Calculated properties

crystal  symmetry  system  method  remark  result  experiment
Ni2OSBr2  Pmm2, orthorhombic  external pressure of 3 GPa  rev-vdW-DF2  -  a-axis lattice constant 3.283 Å; unit-cell parameter b 4.233 Å; length of lattice vector c 7.425 Å; ρ 5.234 g/cm³; average nearest-neighbor distance 2.200 Å; d_min(Br–first shell) 2.356 Å  -
Al4Sb3P  P-43m  +3% uniaxial strain along [111]  PBE+D3  -  computed energy gap 0.67 eV  -
wurtzite cadmium telluride  -  -  MACE-MPA-0+D3(BJ) (machine-learned potential)  -  K0 38 GPa  CdTe (zincblende, F-43m): bulk modulus = 42 GPa
PdNi7Ge4Si4  Pm  +0.75% biaxial strain in the (001) plane  MACE-MPA-0 (machine-learned potential)  -  elastic strain energy 0.730 meV/atom; mean in-plane normal stress in the tension-positive convention 1.171 GPa  -
silicon (Si)  -  -  GW (G₀W₀@LDA)  -  computed smallest direct gap 3.202 eV  smallest direct gap = 3.48 eV
Mg2Mn3AlS8  R-3m, rhombohedral  -  DFT (PBEsol)  doubtful  D(E) averaged from about 0.4 eV below to about 0.4 eV above EF 0.599 states/eV per atom; spin polarization near the Fermi level -61.02 %  -
TaNbN2  Pm  +2% uniaxial strain along [100], other dimensions held  r2SCAN meta-GGA  -  average nearest-neighbor distance 2.089 Å; d_min(Nb–first shell) 2.181 Å; largest Nb–ligand distance in the first coordination shell 2.208 Å  -
Li2Fe2PAs  P4mm, tetragonal  ferromagnetic (001) planes stacked antiferromagnetically  DFT (PBE)  -  computed energy gap 0.00 eV  -
ZrWN  Cm, monoclinic  -  r2SCAN meta-GGA  -  average volume per atom 13.8 Å³ per atom  -
NiHgF3  Pm-3m, cubic  FM ordering  SCAN  -  D(E) averaged from about 0.4 eV below to about 0.4 eV above EF 0.338 states/eV per atom; spin polarization near the Fermi level -2.42 %; highest spin moment of any atom 1.805 μB  -
YNi2Si2  I4/mmm, tetragonal  -  DFT (PBEsol)  -  ΔEf -0.93 eV atom⁻¹  -
AlTa  P3m1, trigonal  same cell size and shape as AlW  TPSS  -  D(E) averaged from about 0.2 eV below to about 0.2 eV above EF 0.705 states/eV per atom  -
face-centered cubic scandium  -  -  DFT (PBEsol)  -  elastic stiffness constant C44 35.32 GPa; Poisson's ratio (Hill) 0.299; polycrystalline longitudinal sound velocity 5.258 km s⁻¹; isotropic aggregate VS 2.815 km s⁻¹; Debye characteristic temperature from elastic data 326.4 K  Sc (P63/mmc): Poisson's ratio = 0.269, longitudinal speed of sound = 5.57 km/s, transverse speed of sound = 3.07 km/s; Sc (phase not stated): Debye temperature = 360 K (calorimetric, from low-temperature heat capacity)
MgZn3O4  Amm2, orthorhombic  -  WC  -  ΔEf -1.90 eV atom⁻¹  -
YScSi2O7  C2, monoclinic  [010], [100] shear strain component = +5.4%  DFT (PBEsol)  -  average nearest-neighbor distance 1.731 Å; d_min(Sc–first shell) 2.065 Å; largest Sc–ligand distance in the first coordination shell 2.157 Å  -
GeSb2Se2Te2  -  2D sheet  DFT-LDA  -  lowest q = 0 optical phonon frequency ν_opt (minus sign if imaginary) 37.83 cm⁻¹  -
CuZnO2  Cm  at 12 GPa  DFT-LDA  -  D(E) averaged from about 0.2 eV below to about 0.2 eV above EF 0.688 states/eV per atom  -
CuAu-ordered AlGaN2  P-4m2  -  PBE0@PBE  -  computed smallest direct gap 4.818 eV  -
Nb2CN  Pmm2, orthorhombic  biaxially strained by -2% in the (100) plane  DFT (PBE)  -  lowest q = 0 optical phonon frequency ν_opt (minus sign if imaginary) 191.4 cm⁻¹  -
Li2PtIn  F-43m  -  DFT (PBE)  -  D(E) averaged from about 0.2 eV below to about 0.2 eV above EF 0.351 states/eV per atom; average band velocity magnitude at EF 8.829 10⁵ m/s  -
Au2Al  P63/mmc, hexagonal  -  DFT-LDA  -  D(E) averaged from about 0.2 eV below to about 0.2 eV above EF 0.229 states/eV per atom  -
Zr3Si5C8  P3m1, trigonal  [0001] axis strained uniaxially by -1%  DFT-LDA  -  computed energy gap 0.76 eV  -
Pb4SeSTe2  P2/m, monoclinic  -  MACE-MPA-0 (machine-learned potential)  -  ΔEf -0.48 eV atom⁻¹  -
SnSi7C4Ge4  P3m1, trigonal  +1.6% equibiaxial strain in (0001), other strain components zero  DFT (PBE)  -  D(E) averaged from about 0.4 eV below to about 0.4 eV above EF 0.113 states/eV per atom  -